Calculated properties

clean Ru(0001) surface, inhibitor layer of (3-aminopropyl)triethoxysilane (bound by APTES → SiC9H22NO3* + ½ H2), 1.57 nm² cell, 0.6 molecules per nm²
functional: r2SCAN+rVV10
surface work function: 3.43 eV

Al2Cu (I4/mcm, tetragonal), Cr substituting for Cu
functional: PBEsol on r2SCAN geometries
remark: not checked against measurements
Cr impurity formation energy, referenced to bulk Cr and bulk Cu: 1.12 eV

the aqueous cleavage of the Si-O bond of Si(OH)3-OSi(OH)3 (a cluster model of SiO2) by water, no further explicit waters, etchant at 1 mol/L, associative path
functional: r2SCAN-D4/SMD//B3LYP-D4
remark: this method missed its lab check
free energy of the pre-reaction complex with respect to the isolated reactants at 25 °C: -1.0 kJ/mol
Gibbs energy of activation Δ‡G for TS1 measured from the isolated reactants (formation of the Si-O bond, 25 °C): 93.3 kJ/mol
ΔGIM relative to the sum of the isolated reactants (adduct intermediate, T = 25 °C): 88.0 kJ/mol
G(TS2) − G(separated reactants) for Si–O bond breaking with H transfer at 25 °C: 128.6 kJ/mol
Gibbs free energy of the product complex relative to the separated reactants at 25 °C: 19.8 kJ/mol

amorphous phase of In-Ga-Zn-O with 1:2:1 cation stoichiometry, Ga atom (bonded to 4 O; 3.27 Å from the defect) at interstitial H (charge +1; as a hydroxyl; nearest metals Zn at 2.3 Å, Ga at 2.5 Å, In at 2.7 Å, Zn at 2.8 Å and Ga at 3.0 Å)
functional: r2SCAN
remark: not checked against measurements; a learned potential made the glass; includes a lasting rearrangement of the glass; without the cell's charged background, about 0.2 eV higher per unit of positive charge; with the core hole its sign may differ
ΔEB(Ga 1s, initial state) with respect to the pristine-film Ga average: -0.13 eV
defect-induced initial-state shift in the Ga 1s binding energy of the same atom: 0.00 eV

w-AlN, Cl substituting for N, neutral, Cl relaxed off the site, 1e20 defects/cm³
functional: HSE06 (partly with r2SCAN force constants) + T-matrix and Boltzmann transport
remark: the same calculation in r2SCAN missed its lab check; the change in the bonds probably reaches beyond the atoms calculated
average inverse relaxation time for phonon-defect scattering at 2 THz (force-constant change ΔK only): 15 ns⁻¹
average inverse relaxation time for phonon-defect scattering at 3 THz (force-constant change ΔK only): 380 ns⁻¹
average inverse relaxation time for phonon-defect scattering at 4 THz (force-constant change ΔK only): 240 ns⁻¹
average inverse relaxation time for phonon-defect scattering at 6 THz (force-constant change ΔK only): 100 ns⁻¹
average inverse relaxation time for phonon-defect scattering at 8 THz (force-constant change ΔK only): 160 ns⁻¹
average inverse relaxation time for phonon-defect scattering at 12 THz (force-constant change ΔK only): 200 ns⁻¹

hydroxylated α-Al2O3(0001) (15.3 bridging OH/nm²), C atom (in C4H10Al; bonded to 2 H, C and Al; one of 2 alike) of the adsorbed product of the step O-H* + AlEt3 → O-AlEt2* + C2H6, coverage 0.73 per nm²
functional: r2SCAN ΔSCF on r2SCAN+rVV10 geometries
remark: not checked against measurements; the product may have lower forms
carbon 1s core-electron binding energy shift (ΔCEBE) from C bonded to 2 H, C and Al in an isolated Al(C₂H₅)₃ molecule: -1.76 eV
initial-state part of the C 1s shift (relative to C bonded to 2 H, C and Al in gaseous AlEt3): -0.98 eV
final-state (screening) part of the C 1s shift (relative to C bonded to 2 H, C and Al in gaseous AlEt3): -0.78 eV

ZrN (Fm-3m, cubic), neutral vacancy on the N sublattice, removed N referred to the pure element
functional: r2SCAN+rVV10 on rescaled r2SCAN geometries
remark: not checked against measurements
formation enthalpy: 3.6 eV

a shorted capacitor of wurtzite Al0.67Sc0.33N (0001) between Ta-ended TaN(111) electrodes, 8 cation planes thick, ordered alloy with zigzag chains of the rarer cation, rock-salt TaN strained to fit the film, abrupt single-domain model
functional: LDA on r2SCAN+rVV10 geometries
remark: not checked against measurements; the electrode is strained by up to 5.4%; a band edge is near the Fermi level in r2SCAN+rVV10, so carriers may spill into the film
out-of-plane E-field in the film (negative if depolarizing): -3.8 MV/cm

α-Si3N4, Ta substituting for Si, on the 6c site with 4 N neighbours at a mean 1.74 Å
functional: DD-RSH-CAM
r_min(Ta–N), charge state q = +1: 1.91 Å
off-centre displacement of the Ta atom at charge +1: 0.11 Å
r_min(Ta–N), charge state q = 0: 1.94 Å
off-centre displacement of the Ta atom at charge 0: 0.16 Å
r_min(Ta–N), charge state q = -1: 1.98 Å
off-centre displacement of the Ta atom at charge -1: 0.30 Å

bare C54-phase TiSi2(001), B atom (bonded to 4 H and B, and to Ti of the surface) of intact adsorbed B2H6, coverage 0.64 per nm²
functional: RPBE ΔSCF on r2SCAN+rVV10 geometries
remark: not checked against measurements; the thin slab distorts; the surface is metastable, as it has a lower form; at best metastable, as a reacted form is lower
B 1s core-level shift relative to B bonded to 4 H and one B in gas-phase B2H6 after adding the work function of the adsorbate-free surface: -3.30 eV

SiH3Br_ads on molybdenum (111)
functional: detailed balance with unit sticking on optB88-vdW//rev-vdW-DF2
remark: the same calculation in rev-vdW-DF2 missed its lab check on binding energies
common logarithm of the desorption rate coefficient k_des in s⁻¹ at 200 °C: -5.4
common logarithm of the desorption rate coefficient k_des in s⁻¹ at 300 °C: -1.7
common logarithm of the desorption rate coefficient k_des in s⁻¹ at 400 °C: 0.8

amorphous GaF3, top Ga atom (originally bonded to 5 F) carrying 2 CH3 (the surface has 2 F fewer), 1.39 nm² cell
functional: r2SCAN+rVV10
remark: a state may be metastable; one site of one small amorphous model
Bader charge q of the gallium atom: 1.64 e
Q_Bader(ligands, total): -0.55 e
displacement of the Ga atom toward the vacuum: 0.35 Å
shortest Ga–surface bond length: 1.90 Å
number of surface bonds retained by the Ga atom: 2

bare Cu(111), reaction Ru(dmbd)(CO)3 → Ru(dmbd)(CO)2* + CO* (Ru(dmbd)(CO)3 = tricarbonyl(2,3-dimethylbutadiene)ruthenium) at a full inhibitor layer of butylphosphonic acid (bound by BuPO3H2 → PC4H10O3* + ½ H2; 5.4 per nm²), 1.48 nm² cell, gas at 10 Pa
functional: transition-state theory on rev-vdW-DF2//r2SCAN+rVV10
remark: not checked against measurements; a surface atom is drawn up, over an unknown barrier; from a constrained structure, not a true saddle; the final products' energy is unknown; the inhibitors move aside, over an unknown barrier; with estimated vibrations
log10 of the site-normalized net reaction rate in s⁻¹ at 150 °C, with competing channels neglected: -46.9
log10 of the site-normalized net reaction rate in s⁻¹ at 250 °C, with competing channels neglected: -38.6
log10 of the site-normalized net reaction rate in s⁻¹ at 350 °C, with competing channels neglected: -33.0

In2O3 in the amorphous state, In atom (bonded to 6 O; 3.47 Å from the defect) at an O vacancy holding one H (charge +1; as H on metal; the missing O was bonded to 4 In; nearest metals In at 2.0 Å, In at 2.5 Å, In at 2.6 Å, In at 3.0 Å and In at 3.7 Å)
functional: LAK on r2SCAN geometries
remark: such values missed their lab check, which had only other elements; a learned potential made the glass
¹¹⁵In C_Q: -170 MHz

InGaZnO4 in the amorphous state, O atom (bonded to 3 In; 3.36 Å from the defect) at interstitial H (charge -1; as a hydroxyl; nearest metals Ga at 2.3 Å, In at 2.8 Å, In at 2.9 Å, In at 3.2 Å and In at 3.3 Å)
functional: HSE06 on r2SCAN geometries
remark: such values missed their lab check; a learned potential made the glass; it may ionize in a larger cell; metals trap two of the electrons, and in HSE06 such forms are almost never as stable as charge +1
C_Q(¹⁷O): 4.81 MHz

gaseous CoOI2, name: diiodooxocobalt
functional: binary-encounter-Bethe (BEB) theory on Hartree-Fock orbitals with an ωB97M-V threshold
remark: not checked against measurements; its ionization threshold is unsure; Hartree-Fock's electronic state may differ from DFT's; a ground state's spin is unsure
total electron ionization (EI) cross-section maximum: 13.4 Å²
electron ionization (EI) cross-section peak energy: 66 eV

Co/Si-terminated CoSi(100) with adsorbed CH3CH(CH3)NHCCH
functional: detailed balance with unit sticking on r2SCAN+rVV10//rev-vdW-DF2
remark: the same calculation in rev-vdW-DF2 missed its lab check on binding energies; the slab's lower magnetic state isn't used
common logarithm of the desorption rate coefficient k_des in s⁻¹ at 200 °C: -13.7
common logarithm of the desorption rate coefficient k_des in s⁻¹ at 300 °C: -8.0
common logarithm of the desorption rate coefficient k_des in s⁻¹ at 400 °C: -4.1

gaseous RhCp(NH3), name: ammine(cyclopentadienyl)rhodium
functional: B2GP-PLYP-D3(BJ)//ωB97X-D3(BJ)
remark: not checked against measurements; the ion is at best metastable
anion vertical detachment energy (after anion rearrangement): 0.78 eV

interstitial O in amorphous In-Ga oxide (In:Ga = 3:1), at a site where it rests at charge 0 as a peroxide ion, with O bonded to In at 2.11 Å, In at 2.13 Å, and O bonded to In at 2.12 Å, Ga at 2.14 Å
functional: HSE06
remark: a learned potential made the glass; not checked against measurements, and a related check on crystals missed; one site in one model; includes a lasting rearrangement of the glass
transition level ε(0/2−) measured from the VBM: 1.61 eV

atomic Cl adlayer on Si-terminated TaSi2(10-12), 1.53 nm² cell
functional: rev-vdW-DF2
WF at 0.7 per nm²: 4.86 eV
mean net charge per adsorbate from Bader analysis, coverage 0.7 per nm²: -0.70 e
WF at 2.6 per nm²: 4.67 eV
mean net charge per adsorbate from Bader analysis, coverage 2.6 per nm²: -0.70 e
WF at 3.9 per nm²: 4.86 eV
mean net charge per adsorbate from Bader analysis, coverage 3.9 per nm²: -0.70 e

amorphous phase of In-Ga-Zn-O with 1:1:4 cation stoichiometry, O atom (bonded to 4 Zn; 3.50 Å from the defect) at an O vacancy holding two H (charge +2; as one H on metal and a hydroxyl; the missing O was bonded to 1 In and 3 Zn; nearest metals Zn at 1.9 Å, Zn at 2.0 Å, Zn at 2.4 Å, In at 2.6 Å and Ga at 3.1 Å)
functional: LAK on r2SCAN geometries
remark: such values missed their lab check; a learned potential made the glass
C_Q(¹⁷O): -3.55 MHz

a 3-atom Ag cluster on W(110), lowest form found, unreacted with the surface
functional: PBEsol
remark: the same calculation in r2SCAN+rVV10 missed its lab check
island binding energy per atom with respect to well-separated adatoms (> 0 if bound): 0.09 eV
ΔE for detaching one adatom to infinite separation on the surface: 0.17 eV
energy per atom relative to the bulk metal: -0.11 eV
cohesive energy per atom of the adsorbed cluster, including its bonding to the surface, vs. free atoms (positive = bound): 3.20 eV

OH-terminated amorphous SiO2 (4.1 OH nm⁻²), reaction [C4H9O3P]H* + RuO4 → [C4H9O3P]ORuO2(OH)* at a full inhibitor layer of butylphosphonic acid (bound by BuPO3H2 + OH* → PC4H10O3* + H2O; 3.4 per nm²), 1.45 nm² cell, gas at 10 Pa
functional: transition-state theory on optB88-vdW//r2SCAN+rVV10
remark: not checked against measurements; one patch of a glass that a learned potential made; the slab has a lower form; with estimated vibrations
kB T² d ln k/dT for the reaction from the adsorbed state at 250 °C: 1.04 eV
log10 of the surface reaction rate constant relative to the adsorbed state, k in s⁻¹, T = 250 °C: 2.3
log10 of the back-reaction rate constant in s⁻¹ at 250 °C: -1.6
log10 of the reactive sticking probability at 250 °C: -8.2

Ni(dmap)2 adsorbed on Ni/Si-terminated NiSi(111) precovered with 2.6 Si per nm², 1.54 nm² cell, dmap: 1-dimethylamino-2-propoxide
functional: optB88-vdW//rev-vdW-DF2
remark: the same calculation in rev-vdW-DF2 missed its lab check on clean surfaces; an adsorbed state may be short-lived; it binds differently on the clean surface
change in adsorption energy relative to the clean surface (positive = weaker binding): 0.75 eV